Simulation summary

a-HfSiO$_{4}$, reaction Hf-O + H2O → Hf-OH + H-O of one molecule with one Hf-O bond, at one 2.24 Å bond picked as typical, with the attacked Hf bonded to 6 O, and the leaving O to 1 Si and 2 Hf at angles of 104° and 127° to the bond, with the molecule beside it, before it reacts; r²SCAN+rVV10 (remark: a learned potential made the glass; other bonds change too); distance between the attacked Hf and the leaving O 2.18 Å; Hf(attacked)–O(molecule) distance 4.56 Å; distance between the O of the molecule and the transferred H 0.98 Å; O···H distance (leaving atom to transferred atom) 2.69 Å
a-HfO$_{2}$, reaction Hf-O + H2 → Hf-H + H-O of one molecule with one Hf-O bond, at one 2.2 Å bond picked as typical, with the attacked Hf bonded to 8 O, and the leaving O to 3 Hf at angles of 103° and 144° to the bond, with the molecule beside it, before it reacts; r²SCAN+rVV10 (remark: a learned potential made the glass); distance between the attacked Hf and the leaving O 2.19 Å; distance between the attacked Hf and the attacking H of the molecule 4.06 Å; d(H_attacking–H_transferred) 0.75 Å; O···H distance (leaving atom to transferred atom) 5.03 Å